compound	symmetry	case	theory	remark	result
Hf3Pd3Zn2	P6_3/mcm	substitutional In impurity at the Zn site, 1 of 8 replaced	r²SCAN	-	lattice constant a 7.866 Å; lattice constant c 5.213 Å; mean distance from the doped site to its 8 nearest neighbours 2.763 Å; change in volume per atom 1.186 %
CoPt	R3m	-	PBEsol+DMFT	-	largest lasting moment of a d shell in the paramagnet 1.335 μB; largest instantaneous moment of a d shell 1.792 μB
LaTiAlGe2	I-4m2	-	mBEEF	-	density of states within about 0.2 eV of the Fermi level 0.656 states/eV per atom
SrIrIn2Ga2(001)	Pmma	14.5-Å-thick slab	PBEsol	-	surface energy 0.87 J/m2
Co4NiCu	P3m1	-	PBEsol	-	volume 10.5 Å³/atom
RuPt2	I4/mmm	neutral H interstitial, 27-atom cell, Ru-rich	SevenNet-l3i5 (machine-learned potential)	-	formation energy 0.94 eV
Ra2NaAg3Si2S8	P2	-	PET-MAD-S 1.6 (machine-learned potential)	doubtful: the cell and its end members may not have kept one structure	energy of mixing from RaAg2SiS4 and RaNa2SiS4 in the I222 structure -1.558 meV/atom
Au4InPbSb2	Fmmm	-	PBEsol	-	density of states within about 0.4 eV of the Fermi level 0.432 states/eV per atom
TaMoSe4	-	neutral Mo antisite on the Ta site in a sheet, 36-atom cell, μi = μi(pure element)	PET-OMat-S (machine-learned potential)	-	formation energy 0.27 eV
ScRhCu2	I4/mmm	-	HSEsol	-	theoretical band gap 0.00 eV
Fe2Ga2S5	P-3m1	sheet, 1 layer	SevenNet-0 (machine-learned potential)	not the ground state; doubtful: it includes the strain energy of another functional's geometry	formation energy -0.44 eV/atom
Hf2Te3Se5	Pm	-	PET-OMAD-S (machine-learned potential)	-	transverse speed of sound in a polycrystal 2.036 km/s; elastic Debye temperature 224.2 K
Ta5Mo4Pt(110)	P4/mmm	6.8-Å-thick slab	r²SCAN	-	work function 4.71 eV
BaCaHf2O6	Imm2	Cl substituting for O (site 2 of 3), 1 in 18	PBEsol	-	substitution energy 4.70 eV
TaRhNiZn	I-4m2	substitutional W impurity at the Ta site, 1 of 8 replaced	HSE06	doubtful: the average over energy may be far from the value at the Fermi level itself, and can even change the other way	density of states within about 0.4 eV of the Fermi level 0.310 states/eV per atom
In2Ga2As3Sb(010)	Cm	4.2-Å-thick slab	PBEsol	-	theoretical smallest direct gap 1.562 eV
MnS6F2	C2/m	-	HSE12s	not the ground state	magnetic moment 0.56 μB/atom
LaYIn6	P4/mmm	substitutional Al impurity at the In site (next to 8 In, 2 La and 2 Y), 1 of 24 replaced	PBEsol	-	substitution energy 0.33 eV
geikielite (magnesium metatitanate)	R-3	substitutional Lu impurity at the Mg site, 1 of 8 replaced	PBEsol	-	net spin moment of the cell 1 μB; largest spin moment on one atom 0.227 μB
NiAuSn4(101)	P4/mmm	3.7-Å-thick slab	BEEF-vdW	doubtful: it includes the strain energy of another functional's geometry	surface energy 0.43 J/m2
CaNiSi3	I4mm	neutral Ni antisite on the Ca site, 25-atom supercell	HSE06	-	density of states within about 0.4 eV of the Fermi level 0.267 states/eV per atom
Mn2TiS4	C2/m	-	r²SCAN	doubtful	shear modulus (Hill average) 32.14 GPa; Young's modulus (Hill average) 81.72 GPa; Poisson's ratio (Hill average) 0.271; longitudinal speed of sound in a polycrystal 5.236 km/s; transverse speed of sound in a polycrystal 2.933 km/s; elastic Debye temperature 369.8 K
Ta2WVS8	Pmm2	-	r2SCAN+D3(BJ)-ATM	-	density of states within about 0.4 eV of the Fermi level 0.292 states/eV per atom; largest spin moment on one atom 1.303 μB
RhPdZnGa	P4mm	-	PBEsol	-	elastic constant C13 165.0 GPa; elastic constant C33 228.2 GPa; elastic constant C44 88.06 GPa; Poisson's ratio (Hill average) 0.370